{"formula": "zinc-blende AsGa", "sg": "F-43m", "case": "vacant As site next to Zn replacing Ga, q = 0", "xc": "r2SCAN meta-GGA", "remark": "the vacancy's electrons may be shared out unevenly", "avg. Bader charge (2 Ga sites, 2.9 Å from defect center) [e]": 0.44, "avg. Bader charge (3 As sites, 3.0 Å from defect center) [e]": -0.69, "Q_Ga (Bader, single atom at r = 3.6 Å from the defect centre) [e]": 0.59, "avg. Bader charge (2 As sites, 4.0 Å from defect center) [e]": -0.64, "avg. Bader charge (2 As sites, 4.2 Å from defect center) [e]": -0.66, "avg. Bader charge (2 As sites, 4.3 Å from defect center) [e]": -0.66}
{"formula": "clean GaN(10-10)", "case": "surface Ga atom (bonded to 3 N, and to N of the adsorbate; level with the adsorbate-free surface's top heavy atom; Ga-N 1.92 to 1.96 Å, Ga-adsorbate N 1.96 Å) beside intact adsorbed Ti(NMe2)4, surface coverage 1.01 nm⁻²", "xc": "r2SCAN on r2SCAN+rVV10 geometries", "remark": "partly dissociated, with a bond stretched by over 18%", "Bader atomic charge q(Ga) in the electronic ground state [e]": 1.62, "Bader charge of Ga with the core hole (hole charge included) [e]": 1.92}
{"formula": "hydroxylated β-Ga2O3(010), with 5.8 terminal OH and 5.8 bridging OH per nm²", "case": "surface Ga atom (bonded to 4 O, and to N of the adsorbate; 1.9 Å below the adsorbate-free surface's top heavy atom) beside the adsorbed product of the step OH* + NH3 → NH2* + H2O, coverage 0.73 per nm²", "xc": "r2SCAN on r2SCAN+rVV10 geometries", "remark": "the product may have lower forms", "Bader atomic charge q(Ga) in the electronic ground state [e]": 1.89, "Bader charge of Ga with the core hole (hole charge included) [e]": 2.27}